DFT results

Within MGGAC, Y2In2AlN5 [R-3m] is found to have a direction-averaged hole mass m_h (harmonic mean) of 0.657 m_0.
Mo2NbIr [P4_2/mmc] was studied in PBEsol, where its density of states within about 0.2 eV of the Fermi energy equals 1.194 states/eV per atom, its Voigt–Reuss–Hill shear modulus equals 115.1 GPa, its Young's modulus (Voigt–Reuss–Hill average) equals 303.8 GPa, its elastic stiffness c11 equals 519.9 GPa, its elastic stiffness c12 equals 171.8 GPa and its elastic stiffness c13 equals 164.2 GPa.
Within vdW-DF2, LiAu [P4/mmm] (superlattice with a 3 + 3 repeat) is found to have a density of states within about 0.4 eV of the Fermi energy of 0.190 states/eV per atom.
Within PBEsol, CaRhPtO6 [P312] is found to have an elastic stiffness c13 of 73.18 GPa, an elastic stiffness c33 of 95.62 GPa, an elastic stiffness c44 of 46.26 GPa, a largest atomic spin magnetic moment of 0.862 Bohr magnetons, a Poisson's ratio from the Hill-averaged bulk and shear moduli of 0.316 and an isotropic aggregate V_P of 5.074 km/s.
Ca3S2Te [P-3m1] was studied in PBEsol, where its effective mass of electrons equals 0.37 m_0.
HfV2S3Se3 [P3m1] (fixed HfSn2S3Se3 cell) was studied in r²SCAN+rVV10, where its total magnetic moment per atom equals 0.24 μB per atom.
Zr3GeO8 [I-42m] (-1% isotropic strain within the (110) plane) was studied in PBEsol (remark: without LO-TO splitting), where its top zone-centre optical mode equals 744 cm⁻¹.
InBi [P4/nmm] was studied in HSE06, where its density of states within about 0.4 eV of the Fermi energy equals 0.205 states/eV per atom.